First-principles data

Task: estimate the PET-MAD-S 1.6 (machine-learned potential) result for neutral Ti on the Zr site (TiZr) in ordered Zr0.4Ti0.6N (space group C2/m) (30-atom supercell, elemental reference states).
Answer: defect formation enthalpy ΔHf 0.0 eV

Q: What does r2SCAN give for Cl2MgNa4Te2 (space group I4/mmm)?
A: The ε∞ (isotropic average) is 4.028.